w-aluminum nitride, S_N–Zr_Al center, charge 0, spin 1, about C3v symmetry, nucleus: Al with 4 N at 1.87 to 1.96 Å, 2.76 Å from the atom with the most spin, mean of 3 alike by r2SCAN on HSE06 geometries (remark: the isotropic part lacks core polarization) => isotropic component of the aluminum-27 hyperfine interaction 2.16 MHz, ²⁷Al anisotropic hyperfine constant b (A∥ = a + 2b) 0.60 MHz